| crystal | space group | case | functional | result |
|---|---|---|---|---|
| TaNbMo2 | Cmm2 | (010) surface, 11.4 Å film | HSE06 | DOS near EF (about ±0.2 eV) 0.699 states/eV per atom |
| Mn4FePtNi4 | P4mm | (110) surface, 6.1 Å film | r²SCAN | DOS near EF (about ±0.2 eV) 0.560 states/eV per atom; spin polarisation of the electronic states near the Fermi level -46.32 %; largest local magnetic moment (spin contribution) 4.039 μB |
| U2Ir2Sn | P4/mbm | - | r²SCAN | DOS near EF (about ±0.2 eV) 1.337 states/eV per atom; spin polarisation of the electronic states near the Fermi level 48.21 %; largest local magnetic moment (spin contribution) 1.767 μB |
| Ba2NbO4 | I4/mmm | (001) surface, 6.6 Å film | r²SCAN | DOS near EF (about ±0.2 eV) 0.458 states/eV per atom |
| PtCuAl | F-43m | - | HSE06 | DOS near EF (about ±0.2 eV) 0.283 states/eV per atom; mean Fermi speed 10.78 10⁵ m/s |
| Nb2Rh | I4/mcm | (101)-oriented surface, 6.0 Å thick film | HSE06 | DOS near EF (about ±0.2 eV) 0.708 states/eV per atom |
| Ti8Ir2Ga | C2/m | (110)-oriented surface, 8.2 Å thick film | r2SCAN-L | DOS near EF (about ±0.2 eV) 1.114 states/eV per atom |
| MgEr2 | I4/mmm | - | r²SCAN | DOS near EF (about ±0.2 eV) 2.679 states/eV per atom; mean Fermi speed 1.012 10⁵ m/s; spin polarisation of the electronic states near the Fermi level -64.40 %; largest local magnetic moment (spin contribution) 2.983 μB |
| Hf2AsP | R3m | - | r²SCAN | DOS near EF (about ±0.2 eV) 0.129 states/eV per atom |
| CaZr4Zn5 | P4/mmm | (101)-oriented surface, 6.6 Å thick film | HSE06 | DOS near EF (about ±0.2 eV) 0.699 states/eV per atom |
| AuBi | P63/mmc | (10-10)-oriented surface, 11.9 Å thick film | HSEsol | DOS near EF (about ±0.2 eV) 0.330 states/eV per atom |
| LuNi | Pnma | (010)-oriented surface, 6.0 Å thick film | PBEsol | DOS near EF (about ±0.2 eV) 0.550 states/eV per atom |